Relaxed structures from a DFT study of interstitial H in amorphous In-Sn-Zn oxide (In:Sn:Zn = 1:1:1)

They can include metastable forms and reference structures, such as a clean host or a free molecule. Learned potentials proposed many of the starting structures, and made any amorphous part.

A periodic cell (HIn20O90Sn20Zn20, charge +1), relaxed in r2SCAN:
151
Lattice="12.4666 0 0 0 12.4666 0 0 0 12.4666" pbc="T T T"
O 3.141 6.402 0.035
Sn 5.63 3.134 0.093
O 4.375 9.349 0.143
O 7.199 9.68 0.315
O 12.097 10.787 0.293
Sn 10.101 11.001 0.304
O 11.403 5.376 0.357
Zn 1.064 5.737 0.438
O 8.913 6.674 0.657
Sn 10.919 7.378 0.772
Zn 1.234 11.732 0.805
O 5.696 12.124 0.779
O 4.089 2.085 1.015
O 0.552 7.645 1.009
In 8.805 1.577 1.104
Zn 2.199 2.574 1.137
O 10.531 2.74 1.17
O 5.442 4.821 1.196
H 3.182 7.099 1.304
Zn 7.973 8.228 1.33
O 8.595 11.868 1.279
O 10.072 9.194 1.375
O 0.88 1.12 1.491
O 6.758 2.134 1.486
O 1.836 4.458 1.697
Zn 3.691 5.138 1.801
O 1.988 10.284 1.952
Sn 6.826 10.856 1.973
In 10.349 4.581 2.095
Zn 7.002 5.481 2.096
O 3.177 7.403 2.281
Sn 5.259 1.013 2.387
O 8.313 4.275 2.556
O 6.6 7.235 2.552
Zn 4.898 8.217 2.624
O 10.659 6.624 2.682
Sn 1.37 8.402 2.716
O 4.992 10.11 2.7
O 3.487 0.311 2.902
O 7.875 9.489 3.004
O 8.861 1.397 3.252
Zn 9.863 9.697 3.315
O 11.936 3.999 3.392
O 11.575 12.121 3.387
Sn 3.261 10.924 3.454
O 6.457 12.196 3.529
In 0.719 1.063 3.614
Sn 1.363 4.67 3.697
O 0.845 6.628 3.725
O 12.107 9.028 3.66
O 5.397 2.525 3.761
O 3.421 4.925 3.84
O 2.09 2.689 3.911
In 7.602 2.894 3.997
O 2.503 9.174 4.258
In 7.275 8.009 4.442
Sn 10.073 0.488 4.523
Sn 11.424 7.208 4.48
Zn 12.375 10.758 4.594
O 1.631 11.859 4.634
O 5.051 7.963 4.698
O 9.59 11.024 4.746
O 9.652 8.22 4.803
Sn 3.86 3.052 4.899
O 11.715 1.688 5.056
O 9.387 3.437 5.069
Zn 4.28 6.201 5.055
Sn 11.338 3.687 5.313
O 4.239 10.973 5.374
Zn 6.296 11.28 5.352
O 10.721 5.66 5.584
O 0.803 4.413 5.703
O 7.222 6.465 5.919
Sn 3.722 9.031 5.885
O 6.996 3.059 6.014
O 7.272 9.499 5.983
O 4.601 4.544 6.063
O 9.09 0.951 6.254
O 3.559 1.695 6.339
O 12.443 7.418 6.26
In 9.457 9.669 6.362
O 11.845 10.297 6.447
Zn 9.094 6.084 6.52
O 3.263 7.131 6.459
In 2.592 12.214 6.492
Sn 8.857 2.874 6.974
O 2.203 9.943 6.993
Sn 6.31 4.674 7.136
O 10.893 3.343 7.293
O 6.441 11.886 7.287
In 0.513 5.593 7.385
Sn 0.608 8.863 7.399
In 6.87 8.043 7.567
O 4.826 9.078 7.64
O 8.277 4.708 7.702
O 9.045 7.84 7.686
Zn 8.217 0.049 7.773
O 0.928 0.465 7.755
O 9.444 10.939 8.007
Zn 4.176 2.193 8.099
O 5.686 6.385 8.173
In 11.548 11.488 8.189
O 3.679 11.951 8.34
In 12.232 2.199 8.407
Sn 3.716 7.021 8.414
O 1.623 7.258 8.372
O 5.616 3.335 8.479
O 1.055 3.808 8.598
Sn 5.364 10.838 8.571
O 8.295 1.972 8.73
O 10.748 0.796 8.839
O 11.666 9.097 8.813
O 11.726 6.055 8.973
In 10.256 7.507 9.337
O 6.947 9.433 9.26
O 3.417 5.304 9.422
O 2.942 1.936 9.607
In 2.063 12.393 9.631
Zn 8.588 10.443 9.724
Zn 6.826 2.758 9.868
O 0.301 11.426 9.886
Zn 0.7 7.004 10.134
O 9.439 5.754 10.213
O 4.2 7.874 10.158
Sn 9.518 1.33 10.343
Sn 2.223 3.832 10.274
O 8.12 12.251 10.266
O 11.186 2.763 10.501
O 1.393 8.756 10.588
O 5.314 11.081 10.562
In 11.258 4.832 10.72
In 12.107 9.748 10.92
O 0.937 5.274 11.011
O 9.958 10.104 11.003
O 5.58 1.67 11.114
In 4.709 5.761 11.117
O 6.521 4.33 11.151
O 11.297 7.716 11.25
In 5.961 9.017 11.203
Zn 6.589 0.028 11.392
Zn 3.61 1.491 11.482
In 7.949 5.777 11.523
O 8.31 2.295 11.588
O 3.826 3.842 11.58
O 6.34 7.019 11.559
O 1.389 2.569 11.725
O 2.635 12.214 11.747
In 2.863 8.339 11.804
O 10.455 0.475 12.022
Zn 4.162 11.213 12.342
In 11.983 1.927 12.431

A periodic cell (HIn20O90Sn20Zn20, charge +1), relaxed in HSE06:
151
Lattice="12.4666 0 0 0 12.4666 0 0 0 12.4666" pbc="T T T"
O 3.148 6.417 0.022
Sn 5.632 3.13 0.109
O 4.361 9.387 0.064
O 12.111 10.795 0.244
O 7.177 9.665 0.318
Sn 10.128 11.002 0.302
O 11.37 5.38 0.369
Zn 1.046 5.748 0.456
O 8.894 6.688 0.658
Sn 10.903 7.381 0.78
Zn 1.242 11.73 0.802
O 5.725 12.141 0.764
O 4.096 2.087 1.019
O 0.52 7.633 1.043
In 8.797 1.55 1.133
Zn 2.196 2.571 1.141
O 10.497 2.742 1.185
O 5.431 4.811 1.206
H 3.176 7.12 1.29
O 8.609 11.849 1.263
Zn 7.958 8.23 1.352
O 10.089 9.21 1.38
O 0.865 1.122 1.505
O 6.756 2.143 1.502
O 1.831 4.462 1.71
Zn 3.679 5.155 1.808
O 1.971 10.284 1.976
Sn 6.817 10.852 1.954
In 10.337 4.586 2.109
Zn 6.981 5.471 2.119
O 3.169 7.409 2.263
Sn 5.264 1.006 2.381
O 8.311 4.29 2.602
O 6.595 7.23 2.579
O 10.652 6.628 2.684
Zn 4.886 8.214 2.664
Sn 1.367 8.401 2.721
O 4.979 10.109 2.664
O 3.504 0.289 2.88
O 7.859 9.496 3.004
O 8.853 1.375 3.28
Zn 9.844 9.707 3.326
O 11.933 4.015 3.394
Sn 3.267 10.916 3.448
O 11.579 12.125 3.43
O 6.449 12.18 3.503
In 0.718 1.059 3.625
Sn 1.357 4.67 3.704
O 0.846 6.625 3.731
O 12.129 9.019 3.681
O 5.394 2.498 3.774
O 2.084 2.692 3.926
O 3.407 4.921 3.853
In 7.613 2.888 4.009
O 2.525 9.168 4.248
In 7.266 8.018 4.448
Sn 11.429 7.209 4.477
Sn 10.078 0.493 4.551
Zn 12.394 10.753 4.612
O 1.651 11.872 4.642
O 5.043 7.97 4.713
O 9.666 8.229 4.811
O 9.597 11.034 4.768
Sn 3.861 3.051 4.887
O 11.713 1.704 5.043
O 9.399 3.416 5.077
Zn 4.272 6.199 5.073
Sn 11.337 3.694 5.306
O 4.235 10.968 5.363
Zn 6.294 11.282 5.352
O 10.711 5.661 5.556
O 0.786 4.423 5.705
O 7.215 6.475 5.908
Sn 3.717 9.037 5.894
O 7.02 3.062 6.014
O 4.627 4.528 6.042
O 7.282 9.49 5.982
O 9.124 0.959 6.295
O 3.557 1.716 6.337
O 12.429 7.406 6.269
In 9.452 9.667 6.365
Zn 9.087 6.103 6.496
O 3.273 7.142 6.474
O 11.868 10.293 6.469
In 2.607 12.23 6.488
Sn 8.872 2.884 6.98
O 2.193 9.911 6.986
Sn 6.325 4.676 7.119
O 10.907 3.344 7.281
O 6.459 11.883 7.287
In 0.491 5.584 7.39
Sn 0.604 8.843 7.407
In 6.86 8.044 7.563
O 4.851 9.108 7.615
O 0.944 0.491 7.749
O 8.281 4.718 7.673
O 9.029 7.84 7.695
Zn 8.228 0.06 7.82
O 9.481 10.935 7.996
Zn 4.158 2.25 8.097
O 5.673 6.383 8.133
In 11.564 11.504 8.168
O 3.673 11.929 8.325
In 12.244 2.208 8.386
Sn 3.705 6.98 8.411
O 1.616 7.223 8.364
O 5.633 3.356 8.466
O 1.049 3.808 8.617
Sn 5.372 10.843 8.552
O 8.345 2.034 8.757
O 11.663 9.022 8.812
O 10.811 0.797 8.891
O 11.71 6.014 8.984
In 10.251 7.467 9.322
O 6.95 9.424 9.257
O 3.414 5.287 9.44
O 2.926 1.95 9.603
In 2.071 12.395 9.612
Zn 8.605 10.435 9.705
O 0.373 11.315 9.786
Zn 6.835 2.789 9.869
Zn 0.677 6.976 10.123
O 4.193 7.872 10.111
O 9.422 5.747 10.227
O 8.138 12.268 10.164
Sn 2.199 3.831 10.298
Sn 9.539 1.333 10.355
O 11.15 2.78 10.546
O 5.359 11.11 10.527
O 1.355 8.697 10.63
In 11.234 4.834 10.75
In 12.091 9.726 10.893
O 0.917 5.261 11.033
O 9.961 10.129 11.007
O 5.577 1.697 11.112
In 4.698 5.742 11.126
O 6.544 4.329 11.195
In 5.967 9.031 11.184
Zn 6.636 0.082 11.349
O 11.247 7.713 11.261
Zn 3.614 1.515 11.467
In 7.932 5.822 11.52
O 6.309 7.022 11.515
O 8.273 2.175 11.618
O 3.818 3.835 11.583
O 1.365 2.574 11.739
O 2.641 12.233 11.715
In 2.891 8.331 11.751
O 10.477 0.472 12.023
Zn 4.198 11.256 12.29
In 11.964 1.945 12.459

A periodic cell (HIn20O90Sn20Zn20, charge -1), relaxed in r2SCAN:
151
Lattice="12.4666 0 0 0 12.4666 0 0 0 12.4666" pbc="T T T"
O 4.379 9.396 0.139
Sn 5.614 3.166 0.175
Sn 9.961 10.925 0.206
O 11.336 5.346 0.324
O 7.199 9.665 0.272
Zn 0.987 5.637 0.418
O 11.932 10.747 0.363
O 8.889 6.635 0.697
Sn 10.9 7.352 0.794
O 5.59 12.072 0.782
Zn 2.275 2.501 0.9
Zn 1.164 11.561 0.854
In 8.814 1.552 1.041
O 4.139 2.163 1.135
O 0.52 7.579 1.073
O 10.568 2.669 1.199
O 5.371 4.86 1.234
O 8.511 11.853 1.208
Zn 7.926 8.204 1.318
O 0.927 1.026 1.401
O 9.979 9.138 1.362
O 6.792 2.098 1.482
O 1.811 4.397 1.66
Zn 3.57 5.495 1.666
Sn 6.736 10.804 1.938
In 10.324 4.537 2.065
Zn 6.959 5.473 2.091
O 3.107 7.491 2.086
O 1.802 10.262 2.231
Sn 5.234 0.976 2.372
O 8.289 4.267 2.532
O 6.565 7.228 2.571
O 10.642 6.574 2.699
Zn 4.808 8.152 2.654
Sn 1.373 8.317 2.809
O 4.951 10.053 2.763
O 3.472 0.276 2.958
O 7.83 9.489 3.003
O 8.889 1.356 3.208
Zn 9.829 9.668 3.288
O 11.911 4.003 3.372
O 11.623 12.083 3.367
In 0.786 1.01 3.538
Sn 3.235 10.885 3.522
O 6.444 12.16 3.505
Sn 1.361 4.613 3.64
O 12.069 8.97 3.695
O 5.446 2.472 3.767
O 3.403 4.946 3.818
O 0.833 6.57 3.778
O 2.083 2.666 3.906
In 7.622 2.847 3.952
In 7.257 7.993 4.446
O 2.502 9.107 4.368
Sn 10.119 0.468 4.474
Sn 11.393 7.168 4.492
Zn 12.388 10.718 4.589
O 5.051 7.925 4.737
O 9.618 11.003 4.717
O 1.626 11.849 4.695
Sn 3.877 3.075 4.804
O 9.613 8.183 4.803
O 11.753 1.667 4.992
O 9.408 3.426 5.019
Zn 4.219 6.184 5.082
Sn 11.361 3.651 5.291
Zn 6.297 11.262 5.321
O 4.25 10.961 5.407
O 0.798 4.401 5.682
O 10.752 5.636 5.66
Sn 3.741 9.021 5.939
O 7.021 3.093 5.978
O 4.624 4.518 6.048
O 7.267 6.457 5.959
O 7.278 9.486 5.982
O 9.094 0.946 6.181
O 3.584 1.73 6.259
O 12.423 7.443 6.259
In 9.472 9.663 6.344
O 3.267 7.125 6.509
O 11.834 10.287 6.465
In 2.615 12.26 6.502
Zn 9.149 6.11 6.625
Sn 8.858 2.864 6.929
O 2.224 9.952 7.049
Sn 6.358 4.727 7.1
O 10.879 3.289 7.258
O 6.467 11.877 7.255
In 0.424 5.612 7.357
Sn 0.628 8.867 7.398
In 6.886 8.056 7.593
Zn 8.248 0.042 7.696
O 8.318 4.684 7.715
O 9.081 7.874 7.726
O 4.843 9.089 7.668
O 0.917 0.459 7.763
Zn 4.196 2.432 7.929
O 9.434 10.932 7.991
O 5.693 6.399 8.171
In 11.556 11.418 8.276
O 3.697 11.982 8.309
In 12.212 2.179 8.409
O 1.601 7.273 8.382
O 5.704 3.393 8.473
Sn 3.697 7.042 8.465
O 0.922 3.873 8.576
Sn 5.367 10.869 8.556
O 8.299 1.921 8.677
O 10.738 0.748 8.825
O 11.765 9.156 8.88
O 11.673 6.143 8.961
O 2.886 2.114 9.326
O 3.406 5.257 9.344
O 6.941 9.436 9.258
In 10.267 7.645 9.439
In 2.073 0.015 9.599
Zn 8.546 10.469 9.706
Zn 6.921 2.823 9.885
O 0.339 11.455 9.958
Sn 2.155 3.872 10.216
O 9.412 5.842 10.216
Zn 0.74 7.013 10.16
O 4.2 7.814 10.21
Sn 9.514 1.327 10.319
O 11.173 2.753 10.436
O 8.128 12.245 10.379
O 5.311 11.075 10.536
In 11.206 4.831 10.644
O 1.506 8.616 10.827
O 9.975 10.03 10.896
Zn 3.946 1.696 10.959
O 0.846 5.26 10.971
In 12.288 9.746 11.029
In 4.713 5.738 11.05
O 5.833 1.716 11.151
O 6.494 4.353 11.19
In 5.865 8.993 11.184
O 11.321 7.748 11.305
O 2.95 0.195 11.449
O 3.85 3.685 11.449
O 8.45 2.463 11.543
In 7.94 5.778 11.544
Zn 6.545 12.395 11.471
O 1.288 2.631 11.644
O 6.337 7.02 11.598
O 10.416 0.447 11.993
Zn 3.898 11.206 12.217
O 3.071 6.149 12.301
In 2.795 8.188 12.319
H 2.085 10.652 12.276
In 11.979 1.866 12.402

A periodic cell (HIn20O90Sn20Zn20, charge -1), relaxed in HSE06:
151
Lattice="12.4666 0 0 0 12.4666 0 0 0 12.4666" pbc="T T T"
O 4.374 9.396 0.091
Sn 5.609 3.166 0.178
Sn 9.978 10.934 0.208
O 11.317 5.356 0.334
O 7.17 9.654 0.276
O 11.936 10.749 0.332
Zn 0.969 5.652 0.438
O 8.876 6.65 0.69
Sn 10.884 7.36 0.798
O 5.603 12.08 0.772
Zn 2.27 2.504 0.92
Zn 1.148 11.555 0.884
In 8.809 1.547 1.044
O 4.143 2.152 1.126
O 0.492 7.578 1.099
O 10.544 2.686 1.198
O 5.364 4.842 1.25
O 8.516 11.848 1.184
Zn 7.914 8.21 1.33
O 0.908 1.039 1.424
O 9.984 9.153 1.365
O 6.789 2.102 1.475
O 1.809 4.413 1.678
Zn 3.562 5.497 1.657
Sn 6.724 10.802 1.921
In 10.32 4.547 2.078
Zn 6.942 5.465 2.111
O 3.094 7.505 2.078
O 1.785 10.262 2.265
Sn 5.242 0.973 2.361
O 8.292 4.279 2.563
O 6.561 7.226 2.591
O 10.639 6.583 2.698
Zn 4.795 8.158 2.681
O 4.936 10.06 2.736
Sn 1.369 8.316 2.817
O 3.494 0.26 2.949
O 7.81 9.496 3.003
O 8.886 1.345 3.215
Zn 9.806 9.67 3.298
O 11.913 4.019 3.377
O 11.627 12.089 3.402
Sn 3.237 10.883 3.522
O 6.439 12.151 3.481
In 0.778 1.017 3.555
Sn 1.36 4.617 3.654
O 12.09 8.959 3.722
O 5.447 2.46 3.765
O 3.39 4.941 3.842
O 0.834 6.568 3.783
O 2.082 2.672 3.919
In 7.636 2.845 3.956
In 7.242 8.001 4.45
O 2.524 9.101 4.36
Sn 10.119 0.474 4.484
Sn 11.397 7.168 4.49
Zn 12.4 10.717 4.606
O 5.043 7.933 4.748
O 9.628 11.011 4.732
O 1.643 11.868 4.702
Sn 3.886 3.078 4.79
O 9.624 8.191 4.81
O 11.744 1.683 4.974
O 9.421 3.406 5.021
Zn 4.22 6.183 5.103
Sn 11.359 3.66 5.286
Zn 6.287 11.265 5.316
O 4.244 10.955 5.398
O 10.734 5.636 5.621
O 0.781 4.41 5.688
O 7.26 6.464 5.945
Sn 3.731 9.025 5.947
O 7.045 3.099 5.968
O 4.651 4.505 6.035
O 7.286 9.475 5.981
O 9.115 0.952 6.194
O 3.592 1.756 6.254
O 12.408 7.421 6.276
In 9.464 9.663 6.344
O 3.276 7.132 6.523
O 11.849 10.28 6.486
In 2.628 12.294 6.492
Zn 9.14 6.126 6.594
Sn 8.871 2.868 6.926
O 2.209 9.915 7.042
Sn 6.376 4.727 7.087
O 10.89 3.28 7.246
O 6.477 11.869 7.255
In 0.43 5.6 7.373
Sn 0.621 8.844 7.404
In 6.881 8.057 7.59
O 4.859 9.109 7.646
Zn 8.254 0.054 7.711
O 8.327 4.688 7.685
O 9.071 7.871 7.733
O 0.938 0.492 7.762
Zn 4.187 2.486 7.929
O 9.447 10.932 7.983
O 5.69 6.397 8.134
In 11.555 11.409 8.268
O 3.693 11.959 8.28
In 12.213 2.186 8.408
O 1.602 7.246 8.379
O 5.733 3.406 8.46
Sn 3.696 7.012 8.461
Sn 5.369 10.867 8.537
O 0.925 3.867 8.594
O 8.338 1.943 8.679
O 10.783 0.738 8.865
O 11.756 9.101 8.875
O 11.677 6.104 8.975
O 2.892 2.133 9.327
O 6.942 9.428 9.252
O 3.406 5.243 9.353
In 10.275 7.595 9.418
In 2.082 0.004 9.568
Zn 8.551 10.468 9.7
Zn 6.934 2.832 9.893
O 0.393 11.366 9.879
Sn 2.147 3.865 10.235
O 9.414 5.822 10.229
Zn 0.742 6.994 10.158
O 4.197 7.805 10.176
Sn 9.53 1.322 10.325
O 8.134 12.261 10.335
O 11.168 2.761 10.452
O 5.328 11.078 10.502
In 11.204 4.825 10.671
O 1.476 8.585 10.869
O 9.979 10.068 10.904
Zn 3.938 1.703 10.958
O 0.844 5.247 10.991
In 12.27 9.729 11.012
O 5.826 1.734 11.15
In 4.706 5.736 11.05
O 6.503 4.36 11.222
In 5.86 8.995 11.163
O 11.275 7.753 11.311
O 2.953 0.186 11.399
Zn 6.547 12.411 11.438
O 8.448 2.423 11.546
O 3.845 3.694 11.46
In 7.932 5.806 11.536
O 6.326 7.021 11.549
O 1.28 2.631 11.661
O 10.432 0.456 11.999
Zn 3.902 11.215 12.204
O 3.083 6.166 12.298
In 2.799 8.193 12.323
H 2.091 10.66 12.3
In 11.968 1.886 12.423

A periodic cell (HIn20O90Sn20Zn20, charge -1), relaxed in r2SCAN:
151
Lattice="12.4666 0 0 0 12.4666 0 0 0 12.4666" pbc="T T T"
In 12.012 1.955 0.02
O 4.26 9.591 0.014
Sn 5.64 3.186 0.173
O 12.02 10.678 0.169
O 7.177 9.667 0.292
Sn 10.061 10.94 0.252
O 11.354 5.34 0.407
Zn 1.018 5.661 0.452
Zn 1.132 11.627 0.717
O 8.888 6.638 0.756
Sn 10.912 7.365 0.81
O 5.78 12.169 0.833
Zn 2.34 2.538 0.986
In 8.848 1.545 1.115
O 5.433 4.951 1.144
O 0.519 7.555 1.055
O 4.209 2.357 1.334
O 10.573 2.71 1.284
Zn 7.929 8.221 1.336
O 8.624 11.831 1.303
O 0.959 1.069 1.434
O 10.029 9.165 1.386
O 6.854 2.202 1.525
Zn 3.618 5.51 1.647
O 1.851 4.429 1.687
O 3.144 7.508 2.008
O 1.927 10.287 1.961
Sn 6.803 10.831 1.962
Zn 6.975 5.475 2.119
In 10.351 4.581 2.167
Sn 5.332 1.029 2.408
O 6.561 7.236 2.576
O 8.325 4.355 2.679
O 10.697 6.62 2.748
Zn 4.81 8.147 2.678
Sn 1.407 8.35 2.708
O 5.009 10.047 2.702
O 3.558 0.317 2.946
O 7.861 9.469 3.012
O 8.892 1.395 3.286
Zn 9.842 9.681 3.322
O 11.967 4.026 3.428
Sn 3.288 10.906 3.385
O 11.606 12.085 3.359
In 0.772 1.042 3.542
O 6.494 12.161 3.544
O 12.132 9.007 3.632
Sn 1.418 4.655 3.673
O 3.463 4.943 3.828
O 0.911 6.619 3.781
O 5.517 2.464 3.868
O 2.102 2.682 3.938
In 7.662 2.905 4.038
O 2.55 9.156 4.207
In 7.249 7.989 4.447
Sn 10.131 0.459 4.501
Sn 11.494 7.23 4.542
Zn 12.439 10.713 4.551
O 1.647 11.851 4.596
O 5.033 7.926 4.735
O 9.559 11.02 4.743
Sn 3.9 3.056 4.834
O 9.673 8.194 4.83
O 11.772 1.675 4.997
O 9.468 3.481 5.102
Zn 4.267 6.164 5.124
O 4.256 10.946 5.338
Zn 6.292 11.246 5.309
Sn 11.435 3.67 5.352
O 0.865 4.446 5.721
O 10.844 5.68 5.716
O 7.226 6.403 5.894
Sn 3.68 9.013 5.878
O 7.264 9.475 5.985
O 7.087 3.02 6.071
O 4.658 4.492 6.067
O 9.286 0.949 6.312
O 3.597 1.703 6.29
O 0.06 7.572 6.294
In 9.464 9.638 6.378
O 11.775 10.294 6.381
In 2.652 12.221 6.414
Zn 9.113 6.094 6.486
O 3.249 7.108 6.51
O 2.18 9.969 6.867
Sn 8.938 2.888 6.998
Sn 6.36 4.673 7.146
O 6.437 11.909 7.233
O 10.956 3.271 7.321
In 0.5 5.718 7.354
In 6.835 8.045 7.58
Sn 0.578 9.029 7.582
O 4.801 9.086 7.637
Zn 8.186 0.083 7.694
O 0.903 0.55 7.711
O 8.333 4.714 7.716
O 8.964 7.811 7.68
In 11.499 11.655 7.921
Zn 4.193 2.28 8.023
O 9.419 11.007 7.965
O 5.68 6.383 8.174
O 3.677 11.949 8.267
O 1.607 7.359 8.449
In 12.294 2.27 8.543
O 5.697 3.317 8.499
Sn 3.685 7.074 8.474
Sn 5.363 10.862 8.527
O 1.105 3.875 8.568
O 8.409 1.918 8.737
O 11.447 8.872 8.793
O 11.707 5.98 8.989
O 0.571 10.704 9.042
O 11.025 0.689 9.17
O 6.915 9.495 9.243
In 10.166 7.371 9.344
O 3.438 5.282 9.382
O 2.903 1.925 9.466
In 1.967 12.26 9.479
Zn 8.582 10.479 9.691
Zn 6.945 2.796 9.913
O 9.363 5.649 10.232
Zn 0.691 6.96 10.188
O 4.182 7.88 10.213
Sn 2.217 3.855 10.268
Sn 9.561 1.307 10.411
O 8.159 12.255 10.395
O 11.206 2.783 10.538
O 5.293 11.194 10.499
In 11.215 4.835 10.774
In 12.138 9.697 10.767
O 1.373 8.573 10.906
O 9.974 10.114 10.925
O 0.872 5.212 11.027
In 4.762 5.747 11.039
Zn 3.863 1.56 11.097
O 5.806 1.729 11.161
O 6.523 4.362 11.172
In 5.847 9.072 11.198
O 11.183 7.654 11.284
O 1.949 11.554 11.383
O 3.879 3.642 11.463
O 6.363 7.082 11.508
Zn 6.599 12.447 11.499
O 8.45 2.416 11.607
In 7.933 5.802 11.605
O 1.375 2.571 11.691
Zn 3.84 11.37 11.983
O 10.477 0.481 12.109
In 2.837 8.191 12.224
H 3.611 0.536 12.3
O 3.113 6.149 12.268

A periodic cell (HIn20O90Sn20Zn20, charge -1), relaxed in HSE06:
151
Lattice="12.4666 0 0 0 12.4666 0 0 0 12.4666" pbc="T T T"
In 12.006 1.951 0.028
Sn 5.643 3.186 0.181
O 12.022 10.677 0.154
Sn 10.075 10.941 0.244
O 7.152 9.657 0.297
O 11.332 5.342 0.407
Zn 0.993 5.664 0.471
O 8.872 6.649 0.745
Zn 1.132 11.622 0.716
Sn 10.897 7.365 0.816
O 5.817 12.184 0.834
Zn 2.335 2.536 1.008
In 8.846 1.538 1.119
O 0.494 7.551 1.079
O 5.435 4.932 1.166
O 4.216 2.341 1.322
O 10.565 2.71 1.28
Zn 7.922 8.226 1.348
O 8.639 11.826 1.281
O 10.036 9.173 1.385
O 0.942 1.072 1.454
O 6.856 2.206 1.525
Zn 3.614 5.508 1.633
O 1.851 4.443 1.705
O 3.134 7.514 1.996
O 1.926 10.29 1.977
Sn 6.8 10.832 1.953
Zn 6.975 5.476 2.136
In 10.352 4.577 2.171
Sn 5.341 1.025 2.4
O 6.557 7.239 2.592
O 8.332 4.356 2.693
O 10.694 6.619 2.745
Zn 4.797 8.16 2.684
Sn 1.409 8.35 2.709
O 5.001 10.059 2.682
O 3.58 0.304 2.941
O 7.848 9.477 3.014
O 8.894 1.388 3.291
Zn 9.826 9.683 3.328
O 11.967 4.041 3.433
Sn 3.291 10.906 3.385
O 11.612 12.094 3.402
O 6.492 12.155 3.53
In 0.765 1.044 3.56
Sn 1.415 4.657 3.685
O 12.159 8.999 3.651
O 0.911 6.617 3.782
O 5.514 2.454 3.865
O 3.446 4.933 3.854
O 2.098 2.685 3.952
In 7.671 2.9 4.036
O 2.566 9.156 4.2
In 7.222 8.003 4.45
Sn 10.128 0.469 4.514
Sn 11.5 7.23 4.535
Zn 12.447 10.711 4.573
O 1.662 11.867 4.608
O 5.019 7.933 4.737
Sn 3.905 3.056 4.826
O 9.695 8.207 4.835
O 9.571 11.031 4.754
O 11.759 1.695 4.986
O 9.472 3.473 5.103
Zn 4.259 6.164 5.138
Sn 11.425 3.682 5.347
O 4.249 10.945 5.336
Zn 6.285 11.262 5.312
O 0.843 4.455 5.728
O 10.831 5.684 5.686
O 7.223 6.422 5.886
Sn 3.678 9.019 5.882
O 7.273 9.466 5.986
O 7.101 3.041 6.057
O 4.678 4.482 6.055
O 9.265 0.963 6.304
O 3.594 1.721 6.289
O 0.048 7.554 6.304
In 9.459 9.643 6.37
O 11.783 10.29 6.409
In 2.666 12.234 6.412
Zn 9.107 6.112 6.468
O 3.261 7.123 6.522
O 2.17 9.947 6.863
Sn 8.939 2.895 6.992
Sn 6.37 4.679 7.131
O 6.447 11.899 7.245
O 10.956 3.269 7.307
In 0.492 5.711 7.362
In 6.837 8.049 7.582
Sn 0.577 9.011 7.578
O 4.817 9.105 7.616
Zn 8.198 0.092 7.714
O 0.903 0.544 7.733
O 8.333 4.72 7.691
O 8.963 7.816 7.697
Zn 4.175 2.331 8.024
O 9.432 10.997 7.958
In 11.505 11.634 7.953
O 5.676 6.386 8.143
O 3.665 11.922 8.257
O 1.609 7.337 8.442
In 12.286 2.269 8.528
O 5.709 3.339 8.485
Sn 3.684 7.048 8.47
Sn 5.363 10.856 8.515
O 1.096 3.863 8.595
O 8.424 1.949 8.739
O 11.479 8.827 8.812
O 11.707 5.954 8.997
O 11.004 0.708 9.134
O 0.563 10.687 9.057
O 6.909 9.489 9.243
In 10.177 7.345 9.336
O 3.434 5.269 9.386
O 2.904 1.933 9.474
In 1.967 12.243 9.465
Zn 8.583 10.479 9.685
Zn 6.946 2.814 9.91
O 9.374 5.647 10.248
Zn 0.694 6.947 10.18
O 4.176 7.875 10.183
Sn 2.208 3.847 10.289
Sn 9.57 1.306 10.409
O 8.163 12.268 10.353
O 11.208 2.779 10.544
O 5.301 11.193 10.475
In 11.218 4.823 10.785
In 12.129 9.668 10.774
O 1.358 8.55 10.936
O 9.976 10.127 10.925
O 0.871 5.208 11.044
In 4.763 5.73 11.027
Zn 3.874 1.567 11.095
O 5.814 1.751 11.162
O 6.536 4.367 11.201
In 5.847 9.066 11.184
O 11.156 7.656 11.297
O 1.953 11.588 11.372
O 3.881 3.649 11.464
O 6.352 7.074 11.457
Zn 6.602 12.463 11.476
O 8.46 2.378 11.619
In 7.931 5.828 11.59
O 1.365 2.584 11.716
Zn 3.838 11.358 11.947
O 10.498 0.473 12.089
In 2.852 8.175 12.203
H 3.642 0.527 12.302
O 3.137 6.152 12.258
O 4.257 9.578 12.442
